Simulation summary

At the PBEsol level, single-layer NbOI2-type NbOFCl with F up and Cl down (initialized with a polar distortion and relaxed) (remark: not checked against measurements; another form is lower than the polar one) shows an effective charge of a metal atom over its polar displacement of 10.3 e.